r2SCAN run on Tm3Co11B4 [P6/mmm] finished: Tm 5d PDOS at EF (states/eV/Tm atom) = 0.20, Co 3d PDOS at EF (states/eV/Co atom) = 0.54, B 2p PDOS at EF (states/eV/B atom) = 0.18
r2SCAN+rVV10 run on Sn (100)/rock salt-type TiC (110) finished: work of separation (WoS) = 1.82 J/m^2
r2SCAN with HSE06 band edges run on CaGeO3 [I41/a], Cr at the Ge position (Cr_Ge), 4a (0, 0.25, 0.12), allowed μi giving the lowest defect ΔHf (remark: further charges may be stable) finished: formation energy ΔEf with the Fermi level at the center of the bandgap = 0.45 eV
r2SCAN+SOC run on CrMnFe2N [P4/mmm] finished: MAE density = -0.0044 MJ/m³, magnetocrystalline energy = -0.0004 meV per magnetic atom